Ti substituting for W at the (114)[1-10] symmetric tilt grain boundary in C11b WSi2, substituting for W 1.1 Å from the boundary plane, one solute atom per 0.82 nm²
functional: r²SCAN
remark: not checked against measurements
segregation energy from a substitutional site in bulk WSi2 (negative if bound): -0.17 eV